Simulation summary

Within rev-vdW-DF2, SiI4 adsorbed on bare NiAl(110) (coverage 1.08 per nm², reacted: split into Si (on Al and Ni) and 4 × I (on Al and Ni), 4 I-Si bonds opened) (remark: the same calculation in r2SCAN+rVV10 missed its lab check; other products may be lower) is found to have a ΔE_ads, reactive, from the gas phase (exothermic < 0) of -3.38 eV. Within HSE06-D3//r2SCAN+rVV10, CF2 on clean α-Al2O3(0001) (coverage 0.73 per nm², reacted: split into CF (on Al and O) and F (on Al), 1 C-F bond opened) (remark: not checked against measurements; other products may be lower) is found to have a ΔE_ads, reactive, from the gas phase (exothermic < 0) of -2.45 eV. adsorbed AlCl3 on clean AlN(10-10) (coverage 1.08 per nm², reacted: split into AlCl2 (on Al and N) and Cl (on Al), 1 Al-Cl bond opened) was studied in rev-vdW-DF2//r2SCAN+rVV10 (remark: not checked against measurements; counts from the monomer, though the vapour can be largely dimers; other products may be lower), where its ΔE_ads, reactive, from the gas phase (exothermic < 0) equals -4.06 eV. Within ωB97M-V//r2SCAN+rVV10, HNEtMe adsorbed on amorphous SiO2 with 4.1 OH per nm² (coverage 0.69 per nm², reacted: C3H10N (with H from the surface, unbound)) (remark: the same calculation in r2SCAN+rVV10 missed its lab check; one small patch, and a learned potential made the glass; the surface is metastable, as it has a lower form; other products may be lower) is found to have a ΔE_ads, reactive, from the gas phase (exothermic < 0) of -1.04 eV. Within ωB97M-V//r2SCAN+rVV10, the PCl3/Si(100) adsorption system, bare p(2×2) substrate with buckled dimers (coverage 0.85 per nm², reacted: split into P (on Si) and 3 × Cl (on Si), 3 P-Cl bonds opened) (remark: the same calculation in r2SCAN+rVV10 missed its lab check; other products may be lower) is found to have a ΔE_ads, reactive, from the gas phase (exothermic < 0) of -5.53 eV. Within rev-vdW-DF2//r2SCAN+rVV10, NH2 adsorbed on 4H-SiC(0001), with one H on each top Si atom (coverage 1.02 per nm², reacted: NH3 (with H from the surface, on Si)) (remark: not checked against measurements; electrons probably enter the slab's conduction band, so it's sensitive to the cell and method; other products may be lower) is found to have a ΔE_ads, reactive, from the gas phase (exothermic < 0) of -1.50 eV. Within vdW-DF2, iPrOH adsorbed on bare TiN(111), ending in Ti (coverage 1.08 per nm², reacted: split into C3H7O (on Ti) and H (on Ti), 1 O-H bond opened) (remark: the same calculation in r2SCAN+rVV10 missed its lab check; other products may be lower) is found to have a ΔE_ads, reactive, from the gas phase (exothermic < 0) of -4.27 eV. Within rev-vdW-DF2//r2SCAN+rVV10, HBr/m-HfO2(001) (clean surface) (coverage 0.95 per nm², reacted: split into Br (on Hf) and H (on O), 1 Br-H bond opened) (remark: not checked against measurements; the surface is metastable, as it has a lower form) is found to have a ΔE_ads, reactive, from the gas phase (exothermic < 0) of -2.67 eV. SiH2Cl2 on bare beta-Si3N4(0001) (coverage 0.67 per nm², reacted: split into SiH2Cl (on N and Si) and Cl (on Si), 1 Si-Cl bond opened) was studied in r2SCAN+rVV10 (remark: not checked against measurements; the surface is metastable, as it has a lower form; other products may be lower), where its ΔE_ads, reactive, from the gas phase (exothermic < 0) equals -4.00 eV. the HBr/Ge(100) adsorption system, bare p(2×2) substrate with buckled dimers (coverage 0.78 per nm², reacted: split into Br (on Ge) and H (on Ge), 1 Br-H bond opened) was studied in rev-vdW-DF2//r2SCAN+rVV10 (remark: the same calculation in r2SCAN+rVV10 missed its lab check), where its ΔE_ads, reactive, from the gas phase (exothermic < 0) equals -1.78 eV. trimethylgallium (TMGa) on clean Al(111) (coverage 0.91 per nm², reacted: split into GaC2H6 (on Al) and CH3 (on Al), 1 Ga-C bond opened) was studied in vdW-DF2 (remark: the same calculation in r2SCAN+rVV10 missed its lab check; other products may be lower), where its ΔE_ads, reactive, from the gas phase (exothermic < 0) equals -0.62 eV. HfCp2Me2 adsorbed on W(110), with half a layer of O in threefold hollows (2×1) (coverage 0.88 per nm², reacted: split into HfC11H13 (on O) and CH3 (on W), 1 Hf-C bond opened) was studied in vdW-DF2 (remark: not checked against measurements; other products may be lower), where its ΔE_ads, reactive, from the gas phase (exothermic < 0) equals -1.34 eV.